Simulation summary

Crystal, Case, Theory, Remark, Result
polar orthorhombic (Pca21) HfO2 with Ba on 6.25% of the cation sites and compensating vacancies on 3.12% of the O sites, "(111) film at 0% biaxial strain, one quasi-random Hf30Ba2O62 cell, single domain, axis 1 the long one and 3 along the polarization as counted from fluorite", DFT-LDA, not checked against measurements, "piezoelectric constant d33,f of a clamped film (along its normal) -3.35 pm/V"
polar Pca2₁ phase of Hf0.5Zr0.5O2 with 9.38 cat.% Sc and 9.38 cat.% V, "stress-free, one quasi-random Hf13Zr13Sc3V3O64 cell, single domain, axis 1 the long one and 3 along the polarization as counted from fluorite", r2SCAN+rVV10, not checked against measurements; functionals disagree widely, "piezoelectric constant d33,f of a clamped film (along c) -4.04 pm/V"
wurtzite ZnS with Ca on 41.7% of the cation sites, "stress-free, one quasi-random Zn28Ca20S48 cell, single domain", DFT-LDA, not checked against measurements, "piezoelectric constant d33,f of a clamped film (along c) 22.42 pm/V"
polar Pca2₁ phase of ZrO2 with 9.38 cat.% La and 9.38 cat.% V, "stress-free, one quasi-random Zr26La3V3O64 cell, single domain, axis 1 the long one and 3 along the polarization as counted from fluorite", r2SCAN meta-GGA, not checked against measurements; the polar phase is strongly distorted, "piezoelectric constant d33,f of a clamped film (along c) -11.22 pm/V"
wurtzite ZnO doped with 25% Cd on the cation sites, "(0001) film at 0% biaxial strain, one quasi-random Zn36Cd12O48 cell, single domain", r2SCAN meta-GGA, the same calculation in r2SCAN+rVV10 missed its lab check, "piezoelectric constant d33,f of a clamped film (along its normal) 7.56 pm/V"